Calculated properties

[DFT-r2SCAN] amorphous InGaZnO4 (cooled at 3 K/ps), O atom (bonded to 2 Ga and 2 Zn; to 1 In, 2 Ga and 1 Zn without the defect; 3.67 Å from the defect) at interstitial H (charge +1; as a hydroxyl; nearest metals In at 2.6 Å, Zn at 2.6 Å, In at 2.6 Å, Ga at 2.7 Å and Zn at 2.9 Å) (remark: such values missed their lab check; a learned potential made the glass; includes a lasting rearrangement of the glass): ¹⁷O NMR quadrupolar coupling parameter C_Q = 3.60 MHz, η (EFG) = 0.89